crystal & symmetry & system & method & remark & result \\
\hline
IGZO & R3m, #160 & chromium atom occupying a gallium lattice site (CrGa), ordered model, charge +1, 2 unpaired electrons & r²SCAN & - & Cr displacement from the ideal lattice site 0.02 Å \\
*CH$_{3}$C(CH$_{3}$)N → *CH$_{3}$C(CH$_{2}$)N + *H on the Ni/Si-terminated NiSi(111) facet & - & - & rev-vdW-DF2 & not checked against measurements & ΔE of reaction with adsorbates at infinite separation -0.45 eV \\
hexafluoroacetylacetone (enol) adsorbed on bare Ru(0001) & - & coverage 0.99 per nm², intact & r2SCAN+rVV10 & - & adsorption-induced deformation energy of the surface 0.25 eV; adsorbate distortion energy 2.55 eV; adsorbate-slab interaction energy, excluding deformation energies -5.60 eV; E$_{ads}$,nl (nonlocal dispersion part of the adsorption energy) -0.92 eV \\
a-Ga-Zn-O (cation ratio Ga:Zn = 1:5) & - & Zn atom (bonded to 4 O; 3.75 Å from the defect) at an O vacancy (charge 0; the missing O was bonded to 4 Zn; nearest metals Zn at 1.6 Å, Zn at 1.7 Å, Zn at 1.7 Å, Zn at 1.9 Å and Zn at 3.7 Å) & r²SCAN & such values missed their lab check; a learned potential made the glass & ⁶⁷Zn quadrupole coupling constant (C_Q) -15.2 MHz; EFG asymmetry parameter η 0.73 \\
amorphous SiO$_{2}$ surface at a coverage of 4.1 Si-CH$_{3}$ groups per nm² & - & Zr atom (in Cl3Zr; bonded to 3 Cl, and to O of the surface) of reacted ZrCl4 (split into Cl3Zr (on O) and Cl (on Si)), coverage 0.69 per nm² & PBEsol ΔSCF on r2SCAN+rVV10 geometries & its lab check passed, but had no case like this; one small patch, and a learned potential made the glass; its calibration, in a metal, may not carry over; other products may be lower; less sure for a transition metal in a compound & Zr 3d5/2 core-level binding energy (CLBE, from the surface's pre-adsorption vacuum level, aligned to one measured peak) 187.46 eV \\
a-In-Zn-O (cation ratio In:Zn = 1:5) & - & O atom (bonded to 4 Zn; 3.72 Å from the defect) at interstitial H (charge -1; as a hydroxyl; nearest metals Zn at 2.4 Å, Zn at 2.5 Å, Zn at 2.5 Å, Zn at 2.5 Å and Zn at 2.6 Å) & HSE06 on r2SCAN geometries & such values missed their lab check; a learned potential made the glass; it may ionize in a larger cell; metals trap two of the electrons, and in HSE06 such forms are almost never as stable as charge +1 & oxygen-17 quadrupolar coupling C_Q 2.77 MHz \\
amorphous HfO$_{2}$ surface with an OH density of 6.7 nm⁻² & - & reaction OH* + PhPO3H2 → C6H6O3P* + H2O (with further changes of bonds; PhPO3H2 = phenylphosphonic acid), 1.19 nm² cell & r2SCAN+rVV10 & not checked against measurements; one patch of a glass that a learned potential made; other bonds change too & E(separated products) − E(separated reactants) -2.27 eV \\
amorphous Si3N4 with 4.3 NH2 and 4.3 NH per nm² & - & reaction WF6 → WF5* + F* at a full inhibitor layer of acetylacetone (enol) (bound by Hacac + NH2* → C5H7O2* + NH3; 3.4 per nm²), 1.16 nm² cell & HSE06-D3(BJ)//r2SCAN+rVV10 & not checked against measurements; its edge-sharing tetrahedra may be unusually reactive; one patch of a glass that a learned potential made; the slab has a lower form & reaction energy to the adsorbed products, relative to the separated reactants 0.26 eV \\